First-principles data

DFT (r2SCAN) predicts that CaNd₆N₇ (R3̄, rhombohedral) has a density ρ of 7.03 g cm⁻³, an energy above the convex hull of competing phases of 40 meV atom⁻¹ and a D(EF) of 0.55 per eV per atom.
r2SCAN+rVV10 gives Cu₂CdSiS₄ (I4̄2m, tetragonal) a density ρ of 4.37 g cm⁻³, an energy above the convex hull of competing phases of -15 meV atom⁻¹ and a cohesive energy Ec of 3.97 eV/atom. Measurements on Cu2CdSiS4 (wurtz-stannite, Pmn21) find a density of 4.258 g/cm³ (300 K, X-ray).